Sr0.5Ca0.5SnO3/PbTiO3 on Sr0.5Ca0.5SnO3(001) by a dielectric-dependent hybrid+SOC -> barrier height for holes going from Sr<sub>0.5</sub>Ca<sub>0.5</sub>SnO<sub>3</sub> to PbTiO<sub>3</sub> -1.833 eV, computed E<sub>g</sub>(Sr<sub>0.5</sub>Ca<sub>0.5</sub>SnO<sub>3</sub>) 4.622 eV, computed E<sub>g</sub>(PbTiO<sub>3</sub>) 2.351 eV
Au(001) on WO2(100) (tugarinovite structure) by r2SCAN+rVV10 -> separation work 1.36 J/m2, W<sub>adh</sub> (upper limit 2 × metal surface energy) 1.36 J/m2, wetting angle 91 deg, metal–substrate distance 2.12 Å
GaSb(100)/InP(100) heterojunction, coincidence cell 2 by r2SCAN+rVV10 with dielectric-dependent hybrid r2SCAN band edges (remark: this method missed its lab check) -> barrier height for electrons going from InP to GaSb 0.10 eV
YPtSb(110) with a RuAl<sub>2</sub>(111) overlayer by r2SCAN+rVV10 -> ideal work of separation (W<sub>sep</sub>) 2.05 J/m2, minimum interfacial distance 2.38 Å, interface dipole Δ 0.56 eV
TiSe/β-Ga<sub>2</sub>O<sub>3</sub>(100) interface by r²SCAN -> energy per unit interface area -2.62 J/m2
Mo(110) with a Dy(0001) overlayer by r2SCAN+rVV10 -> ideal work of separation (W<sub>sep</sub>) 3.56 J/m2, minimum interfacial distance 2.77 Å, Φ(Dy) − Φ(Mo) -1.32 eV
film of largely disordered Al<sub>3</sub>Hf on a-HfO<sub>2</sub>, with 7 interfacial O atoms per nm² by r2SCAN with HSE06 band edges (remark: a learned potential made the glass; doubtful) -> Schottky barrier height for holes 4.545 eV
interface between Li(110) and TaN-terminated ε-Fe2N-type Ta<sub>2</sub>N(10−11) by r2SCAN+rVV10 -> separation work 2.16 J/m2, W<sub>adh</sub> (upper limit 2 × metal surface energy) 1.10 J/m2, wetting angle 0 deg, metal–substrate distance 1.44 Å
P63/mmc Pt2B(10-10) on Pnma Sr2Sn(001) by r2SCAN+rVV10 (remark: this method failed a lab check: work of separation) -> ideal work of separation (W<sub>sep</sub>) 2.10 J/m2
CoB(001) with a V<sub>5</sub>Si<sub>3</sub>(101) overlayer by r2SCAN+rVV10 -> ideal work of separation (W<sub>sep</sub>) 4.75 J/m2, minimum interfacial distance 2.05 Å, Φ(V<sub>5</sub>Si<sub>3</sub>) − Φ(CoB) -1.14 eV
Zn<sub>2</sub>SnO<sub>4</sub>(010) [spinel (110)] with a LaS(100) overlayer by r2SCAN+rVV10 (remark: this method failed a lab check: work of separation) -> ideal work of separation (W<sub>sep</sub>) 3.31 J/m2
S in place of As at the interface of Pd(001) on GaAs(001), 1.56×10¹⁴ per cm² by r²SCAN (remark: an idealized interface; this method failed its lab check on Si and Ge) -> energy at the As site in bulk GaAs relative to the main interface site 1.14 eV, ΔE vs. main interface site (As site, GaAs atomic layer 8) 0.93 eV, ΔE vs. main interface site (As site, GaAs atomic layer 4) 0.48 eV, energy at the As site in the second atomic layer of GaAs relative to the main interface site 0.00 eV
Ba0.5Sr0.5TiO3/KTa0.25Sb0.75O3 on Ba0.5Sr0.5TiO3(001) by a dielectric-dependent hybrid+SOC -> barrier height for holes going from Ba<sub>0.5</sub>Sr<sub>0.5</sub>TiO<sub>3</sub> to KTa<sub>0.25</sub>Sb<sub>0.75</sub>O<sub>3</sub> 0.796 eV, computed E<sub>g</sub>(Ba<sub>0.5</sub>Sr<sub>0.5</sub>TiO<sub>3</sub>) 3.286 eV, computed E<sub>g</sub>(KTa<sub>0.25</sub>Sb<sub>0.75</sub>O<sub>3</sub>) 3.285 eV
film of crystalline HfZrC<sub>2</sub> on a-Al<sub>2</sub>O<sub>3</sub>, with 2 interfacial O atoms per nm² by r²SCAN (remark: a learned potential made the glass) -> vacuum work function of the electrode cleaved from the insulator 4.517 eV, rigid work of separation 3.476 J/m2
Lu/6H-SiC(000-1) interface by r2SCAN with HSE06 band edges (remark: this method failed its lab check) -> Schottky barrier height for electrons 1.14 eV, Schottky barrier height for holes 1.77 eV
Al<sub>5</sub>C<sub>3</sub>N(0001) with a Sr<sub>2</sub>TiO<sub>4</sub>(001) overlayer by r2SCAN+rVV10 -> ideal work of separation (W<sub>sep</sub>) 1.21 J/m2, minimum interfacial distance 1.91 Å, interface dipole Δ -2.35 eV